{"formula": "RbAg3Br4", "sg": "Pm-3m", "xc": "GGA-PBEsol", "remark": "doubtful: the cell and its end members may not have kept one structure", "energy of mixing from RbBr and AgBr in the Fm-3m structure [meV/atom]": 148.6}